* Σ13(510)[001] symmetric tilt GB in fcc Au: DFT-r2SCAN distance from the center of the largest interstitial hole to the nearest nucleus 2.31 Å
* the asymmetric 51° grain boundary (7 -1 2)/(5 -3 -2) in FeB-type TiSi: DFT-r2SCAN (remark: a lower structure may exist) maximum interstitial hole radius, hole centre to nearest atom centre 2.24 Å
* Σ15 (5-12)[11-2] symmetric tilt grain boundary in diamond-cubic C: DFT-r2SCAN (remark: a lower structure may exist) distance from the center of the largest interstitial hole to the nearest nucleus 1.84 Å
* the asymmetric 59° grain boundary (-9 3 4)/(7 -1 -16) in C11b WSi2: DFT-r2SCAN (remark: a lower structure may exist) maximum interstitial hole radius, hole centre to nearest atom centre 2.22 Å
* the Σ3 (55-7)/(-1-13)[1-10] asymmetric tilt grain boundary in rock-salt TiN: DFT-r2SCAN distance from the center of the largest interstitial hole to the nearest nucleus 1.91 Å
* the Al-rich antiphase boundary on (1 1 1) with displacement vector 1/2[1 0 0] in fluorite PtAl2: DFT-r2SCAN maximum interstitial hole radius, hole centre to nearest atom centre 2.56 Å
* Σ5 (740)/(810)[001] asymmetric tilt boundary in an fcc Al bicrystal: DFT-r2SCAN distance from the center of the largest interstitial hole to the nearest nucleus 2.31 Å
* Σ7 (21-30)[0001] symmetric tilt grain boundary in hcp Os: DFT-r2SCAN distance from the center of the largest interstitial hole to the nearest nucleus 2.11 Å
* Σ3 (111)[1-10] symmetric tilt grain boundary in diamond-cubic Si: DFT-r2SCAN distance from the center of the largest interstitial hole to the nearest nucleus 2.52 Å
* Σ = 33 (554) symmetric tilt boundary about the [1-10] axis in fcc Cu: DFT-r2SCAN (remark: may depend on the cell's size) distance from the center of the largest interstitial hole to the nearest nucleus 1.99 Å
* (33-65)[1-100] symmetric tilt grain boundary in hcp Ru: DFT-r2SCAN distance from the center of the largest interstitial hole to the nearest nucleus 2.12 Å
* the Al-rich antiphase boundary on (1 0 0) with displacement vector 1/2[1 -1 1] in CsCl-type RhAl: DFT-r2SCAN maximum interstitial hole radius, hole centre to nearest atom centre 1.72 Å
* Σ31 (7-32)[11-2] symmetric tilt grain boundary in CsCl-type NiAl: DFT-r2SCAN (remark: a lower structure may exist) distance from the center of the largest interstitial hole to the nearest nucleus 2.05 Å
* Σ41 (443)[1-10] symmetric tilt grain boundary in fcc Ir: DFT-r2SCAN (remark: a lower structure may exist) distance from the center of the largest interstitial hole to the nearest nucleus 2.08 Å
* the Σ3 (111)[1-10] symmetric tilt grain boundary in diamond-cubic Ge: DFT-r2SCAN distance from the center of the largest interstitial hole to the nearest nucleus 2.63 Å
* fcc Rh Σ25(710)[001] STGB: DFT-r2SCAN distance from the center of the largest interstitial hole to the nearest nucleus 2.33 Å
* Σ9 (114)[1-10] symmetric tilt grain boundary in rock-salt TaC: DFT-r2SCAN distance from the center of the largest interstitial hole to the nearest nucleus 2.09 Å
* Al-rich antiphase domain boundary on (1 0 0), displacement 1/2[1 -1 1], in CsCl-type OsAl: DFT-r2SCAN maximum interstitial hole radius, hole centre to nearest atom centre 1.70 Å
* Σ29 (423)[11-2] symmetric tilt grain boundary in bcc Mo: DFT-r2SCAN distance from the center of the largest interstitial hole to the nearest nucleus 2.19 Å
* asymmetric 22.6° grain boundary (13 -11 3)/(7 13 -9) (Σ13) in CsCl-type RuAl: DFT-r2SCAN maximum interstitial hole radius, hole centre to nearest atom centre 2.15 Å
* Σ7 (41-50)[0001] symmetric tilt grain boundary in hcp Hf: DFT-r2SCAN (remark: a lower structure may exist; may depend on the cell's size; the boundary is a wide layer) distance from the center of the largest interstitial hole to the nearest nucleus 2.23 Å
* Σ5 (310)[001] symmetric tilt grain boundary in θ-CuAl2: DFT-r2SCAN distance from the center of the largest interstitial hole to the nearest nucleus 1.96 Å
* Σ73 (11 -3 4)[11-2] symmetric tilt grain boundary in bcc Ta: DFT-r2SCAN (remark: a lower structure may exist; may depend on the cell's size) distance from the center of the largest interstitial hole to the nearest nucleus 2.27 Å
* Σ11 (441)/(-2-25)[1-10] asymmetric tilt grain boundary in rock-salt MgO: DFT-r2SCAN distance from the center of the largest interstitial hole to the nearest nucleus 2.63 Å